DFT results

Au₃In (Pm3̄m), neutral indium vacancy, 32 atoms/cell / HSE06 (remark: doubtful) / electronic density of states near the Fermi level (within about 0.4 eV) 0.254 states/eV per atom
TaNb₃VN₅ (Amm2), neutral nitrogen vacancy (site 1 of 5), pure-element reservoirs, 50-atom supercell / PET-OMat-S (machine-learned potential) / E_f 3.2 eV
Y4Ag3Zn (P4/mmm), (110) surface, 5.0 Å film / HISS / workfunction 3.3 eV
Ru₅Ir₂Ni₃ (P3m1) / LDA (remark: doubtful: it includes the strain energy of another functional's geometry) / enthalpy of formation 0.1 eV/atom
Ni₄AgAl₅ (P4/mmm), neutral nickel antisite on the silver site, pure-element reservoirs, 40-atom supercell / MS0 (remark: doubtful: it includes the strain energy of another functional's geometry) / E_f -0.4 eV
oP10-FeB₄ / PBEsol / enthalpy of formation -0.2 eV/atom
Pt8Al (I4/mmm), (100) surface, 16.5 Å film / MEAM (force field) / surface formation energy 2.3 J/m2
V5Rh4Pd (P4/mmm) / LAK (remark: doubtful: it includes the strain energy of another functional's geometry) / enthalpy of formation -0.3 eV/atom